Computed values

Crystal; Space group; Case; Functional; Remark; Result
Cu2TiTe3; C2/m; neutral Cu vacancy, site 4i at 0.29 0 0.57, Cu-rich; r²SCAN; -; defect formation enthalpy ΔHf 0.24 eV
C2H10N2O6P2Zn2; P21/c; substitutional Cl impurity at the O site, 4e (0.43, 0.73, 0.2); r2SCAN+rVV10 with HSE06 band edges; -; "number of unpaired electrons (q = +1) 0.00; number of unpaired electrons (q = 0) 1; number of unpaired electrons (q = -1) 0.00"
Ge3 O2 Sc4 Y2 (103); I4/mmm; top layer Ge, then Sc; r²SCAN; -; work function Φ 3.55 eV
L21 ScAu2In (100); -; top layer 2 Au, then ScIn and, on the other side, top layer ScIn, then 2 Au; r²SCAN; -; "average surface energy 1.31 J m-2; mean tensile surface stress averaged over in-plane directions 1.4 N/m"
Cu2BeSiTe4; I-42m; (102) surface, ending in Cu2BeSiTe4 over Cu2BeSiTe4; r2SCAN+rVV10; -; "surface relaxation Δz of the outer Cu atoms (relative to the slab center, outward positive) -0.54 Å; surface relaxation Δz of the outer Si atoms (relative to the slab center, outward positive) -0.90 Å; surface relaxation Δz of the outer Be atoms (relative to the slab center, outward positive) -0.59 Å"
double perovskite Y2CoMnO6 (10-1); -; top layer O, then O and O; r2SCAN+U; -; "on-site magnetic moment μ of the outermost Mn atoms 2.65 μ_B; on-site magnetic moment μ of the outermost Co atoms 2.48 μ_B"
enargite (Cu3AsS4); -; As vacancy, growth conditions giving the lowest defect formation energy; r2SCAN with HSE06 band edges; further charges may be stable; energy of defect formation with the Fermi level at the gap centre 1.50 eV
Ag2 Cd1 Ge1 Te4 (112); I-4; top layer Te, then Ag2CdGe, from the bulk band edges; r2SCAN+rVV10; -; ionization potential (IP) 5.85 eV
arsenopyrite-type RuSbS (100); -; top layer S, then Ru, from the bulk band edges; HSE; -; ionization potential (IP) 5.36 eV
Br6 Eu4 O1 (11-20); P63mc; top layer Br (out of EuBr2), then EuBr (out of EuBr2) and Eu2OBr2, from the bulk band edges; r2SCAN+rVV10; -; ionization potential (IP) 3.37 eV
Cd0.5Zn0.5GeP2; I-42d; randomly mixed alloy; HSE; -; "bandgap calculated with spin–orbit coupling (SOC) 1.91 eV; calculated minimum direct energy gap 1.96 eV; calculated band-gap bowing 0.35 eV"
monoclinic HfO2; P21/c; La–La complex (La_Hf–La_Hf); r²SCAN; "the host may rearrange around La_Hf–La_Hf(+1); a lower state of La_Hf–La_Hf(+1) may be missing; the host may rearrange around La_Hf–La_Hf(0)"; donor level (+/0) above Ev -0.42 eV
Fe4 Mg3 O24 V6 (010); P-1; top layer O (out of FeO3), then FeO2 (out of FeO3) and V; r2SCAN+U; -; surface energy per unit area 0.64 J m-2
BaMg2P2; P-3m1; P vacancy, in the growth that favours it most; r2SCAN+rVV10 with HSE06 band edges; further charges may be stable; energy of defect formation with the Fermi level at the gap centre 0.58 eV
La2 O2 Se1; P-3m1; substitutional N impurity at the Se site; r2SCAN with HSE06 band edges; -; "ZPL of the conduction-band-to-defect transition (initial charge state 0) 2.33 eV; relaxation energy E_rel (electron capture, initial charge 0) 0.86 eV; mean phonon energy Eph for capture of an electron by the 0 charge state 32 meV; lower limit of the Huang-Rhys parameter for electron capture at q = 0 26.8; classical electron capture barrier for charge state 0 0.63 eV; luminescence band maximum for radiative capture of an electron by the defect with charge 0 1.47 eV"
Ga1 Ge1 Se1; R-3m; -; r2SCAN+rVV10; -; "energy per unit area required to peel a layer from the bulk 15.9 meV Å⁻²; energy of exfoliation 34 meV atom⁻¹; ionisation energy of the monolayer 5.15 eV; χ (monolayer) 4.14 eV; layer thickness between outermost atomic planes 7.91 Å"
C2 Nb2 Zr1 (001); Immm; top layer C, then Nb; r²SCAN; -; work function Φ 3.75 eV
Nd10 S19; P42/n; substitutional Cl impurity at the S site, Wyckoff 2a (0.25, 0.25, 0.25), at the chemical potential limit that most favors the defect; r2SCAN with HSE06 band edges; -; "formation energy E_f of the defect with charge +1 for a Fermi level at the top of the valence band -0.41 eV; formation energy E_f of the defect with charge 0 for a Fermi level at the top of the valence band 0.76 eV"
Cu4 Mo5 O17 (1-10); P-1; top layer O, then Cu, O and 2 O; r²SCAN; -; surface relaxation Δz of the outer O atoms (relative to the slab center, outward positive) 0.29 Å
green phase BaY2CuO5 (001); -; top layer Ba, then O, from the bulk band edges; HSE; -; ionization potential (IP) 4.84 eV
Al2 F2 O8 P2 Sr1; P212121; neutral Sr vacancy, Sr-rich conditions; r²SCAN; -; defect formation enthalpy ΔHf 11.74 eV
Fe3 O12 P3 Sr1 (110); Imma; top layer a half-occupied layer of Fe, then O; r2SCAN+U; -; on-site magnetic moment μ of the outermost Fe atoms 3.26 μ_B
Cu1 Ge1 La3 S7; P63; substitutional Mg impurity at the Cu site, growth conditions giving the lowest defect formation energy; r2SCAN with HSE06 band edges; -; energy of defect formation with the Fermi level at the gap centre 0.54 eV
Br1 O1 Pa1; C2/m; -; r2SCAN+rVV10; -; "E_hull 11 meV atom⁻¹; cohesive energy per atom 6.39 eV atom⁻¹; crystallographic density Dx 8.16 g cm⁻³; formation energy with SOC -2.658 eV atom⁻¹"